P21/c HfO₂ with 6.25% of the cations replaced by Ca and 6.25% by W (stress-free, one quasi-random Hf28Ca2W2O64 cell) was studied in r²SCAN (remark: not checked against measurements), where its mean high-frequency relative permittivity equals 4.65.

Within HSE, HfO₂:(Ba,Mo) in the polar Pca2₁ phase, on 3.12% and 3.12% of cation sites respectively (stress-free, one quasi-random Hf30BaMoO64 cell) (remark: not checked against measurements) is found to have a mean high-frequency relative permittivity of 4.48.

Within HSE, tetragonal (P42/nmc) HfO2 with S on 3.12% of the anion sites (stress-free, Hf32O62S2 cell) (remark: not checked against measurements; the tetragonal cell is distorted, and is tetragonal only on average) is found to have a mean high-frequency relative permittivity of 4.56.

tetragonal (P42/nmc) Hf₀.₅Zr₀.₅O₂:Sc,H with Sc at a cation-site fraction of 3.12% and H at an anion-site fraction of 1.56% (stress-free, one quasi-random Zr16Hf15ScO63H cell) was studied in r²SCAN+rVV10 (remark: not checked against measurements), where its mean high-frequency relative permittivity equals 4.95.

Within r²SCAN+rVV10, P42/nmc tetragonal HfO₂ containing 6.25% aluminum and 3.12% molybdenum on the metal sites (stress-free, one quasi-random Hf29Al2MoO64 cell) (remark: not checked against measurements; the tetragonal cell is distorted, and is tetragonal only on average) is found to have a mean high-frequency relative permittivity of 4.70.

polar orthorhombic (Pca21) Hf0.5Zr0.5O2 with Sc on 9.38% of the cation sites and V on 9.38% of the cation sites (stress-free, one quasi-random Hf13Zr13Sc3V3O64 cell) was studied in r²SCAN+rVV10 (remark: not checked against measurements), where its mean high-frequency relative permittivity equals 5.18.

Within DFT-LDA, P42/nmc tetragonal ZrO₂ containing 6.25% magnesium and 6.25% molybdenum on the metal sites (stress-free, one quasi-random Zr28Mg2Mo2O64 cell) (remark: not checked against measurements; the tetragonal cell is distorted, and is tetragonal only on average; the cell is held, and may deform if free) is found to have a mean high-frequency relative permittivity of 5.61.

Within DFT-LDA, P42/nmc tetragonal HfO₂ containing 9.38% gallium and 9.38% vanadium on the metal sites (stress-free, one quasi-random Hf26Ga3V3O64 cell) (remark: not checked against measurements; the tetragonal cell is distorted, and is tetragonal only on average) is found to have a mean high-frequency relative permittivity of 5.39.